Simulation summary

Calculations on the gas-phase ion-pair formation e⁻ + AsH2Et → AsHEt⁺ + H⁻ + e⁻ with CCSD(T)//ωB97X-D3(BJ) (remark: not checked against measurements) yield a thermodynamic threshold energy at 0 K of 10.35 eV.

With r2SCAN+rVV10, we obtain for the reaction O-[C3H9Si]* + RuCpEt(CO)2 → O-Ru(C5H5)(CO)2* + [C3H9Si]Et (RuCpEt(CO)2 = dicarbonyl(cyclopentadienyl)(ethyl)ruthenium) at a full inhibitor layer of (dimethylamino)trimethylsilane (bound by SiMe3(NMe2) + H* → SiC3H9* + C2H7N; 0.7 per nm²) on methyl-functionalized amorphous SiO₂ (model of SiOCH) with 2.8 Si-CH₃/nm² and 1.4 OH/nm² (in-plane cell area 1.45 nm²) (remark: a spectator ligand has slipped on or left its metal; one patch of a glass that a learned potential made; the slab may have a lower form) a q_Bader of the reacting O atom at the transition state of -1.61 e, a q_Bader of the reacting Si atom at the transition state of 2.89 e, a q_Bader of the reacting Ru atom at the transition state of 0.92 e and a q_Bader of the reacting C atom at the transition state of -0.26 e.

Calculations on the etch step (*C)3SiH + H2O(g) → (*C)3Si(OH) + H2(g) (H2O replacing H) on (0001)-oriented 4H-SiC in which every outermost silicon atom carries one hydrogen atom (A_cell = 0.98 nm²) with HSE06-D3(BJ)//r2SCAN+rVV10 (remark: on the hexagonally stacked one of this polytype's two terraces) yield a calculated gap between the highest occupied and lowest unoccupied levels of the thin slab before reaction, including surface states of 3.44 eV, a pre-reaction highest occupied energy level of the slab with respect to vacuum of -6.51 eV, a slab LUMO energy vs. vacuum before the reaction step of -3.07 eV, a calculated band gap of the thin slab at the transition state, including surface states of 3.41 eV, a calculated thin-slab E_gap incl. surface states after reaction and desorption of any volatile product of 3.42 eV and a highest occupied energy level of the slab relative to vacuum after the reaction step and removal of any gaseous product of -6.41 eV.

With RPBE//rev-vdW-DF2, we obtain for the reaction 4/3 AlH3(N(CH3)3)(g) + 1/2 [RuCl4]2(g) → Ru(s) + 4/3 AlCl3(g) + 4/3 N(CH3)3(g) + 2 H2(g) (remark: this method missed its lab check, putting depositions too far uphill) an electronic energy of reaction of -5.73 eV, a Gibbs reaction energy at 200 °C, all gases at 1 bar each of -7.54 eV, a Gibbs reaction energy at 300 °C, all gases at 1 bar each of -7.89 eV and a Gibbs reaction energy at 400 °C, all gases at 1 bar each of -8.23 eV.

With harmonic transition-state theory on optB88-vdW//rev-vdW-DF2, we obtain for the reaction AlH(CH3)Cl* → Al(CH3)Cl* + H* on Al/Ir-terminated IrAl(110) (remark: the same calculation in rev-vdW-DF2 missed its lab check on barriers; no saddle was found on the path) a lg(k_rev/s⁻¹) at 300 °C, site-normalised, unit coverages of 11.4 and a log10 γ at 300 °C, γ = reaction probability per gas-surface collision of 0.0.

Calculations on SiH2I2 adsorbed on bare (110) face of tungsten (in-plane cell area 1.13 nm²) with r2SCAN+rVV10 (remark: a lower, reacted state exists) yield a change in the cell's dipole moment on adsorption (positive if its positive end points outward) of 0.24 e Å, a Φ(with adsorbate) − Φ(without adsorbate) of -0.38 eV, an adsorption-energy ZPE correction of -0.04 eV and a harmonic entropy change of adsorption, ΔS_ads(250 °C, 1 bar) of -185 J/(mol K).

With DFT-r2SCAN, we obtain for an O atom (bonded to 3 Ga; 3.97 Å from the defect) at interstitial H (charge +1; as a hydroxyl; nearest metals Ga at 2.3 Å, Zn at 2.5 Å, Ga at 2.5 Å, Ga at 2.5 Å and Zn at 2.8 Å) in amorphous In-Ga-Zn oxide (In:Ga:Zn = 1:4:1) (remark: not checked against measurements; a learned potential made the glass; without the cell's charged background, about 0.2 eV higher per unit of positive charge; with the core hole its sign may differ) an initial-state O 1s core-level shift (CLS) from the mean O binding energy in the defect-free film of -0.46 eV and an O 1s BE shift (initial state only, same atom, defective minus pristine) of 0.07 eV.

With DFT-PBEsol, we obtain for hexagonal tantalum(III) nitride [P6̄m2] (WC structure, uniaxial tensile stress along [0001] superimposed on a constant 4 GPa hydrostatic pressure, stress and strain measured from the pressurized state) (remark: past the first instability in r2SCAN) a true stress σ at a tensile strain of 32.5% of 123.4 GPa, a true stress σ at a tensile strain of 35% of 121.8 GPa and a true stress σ at a tensile strain of 37.5% of 118.9 GPa.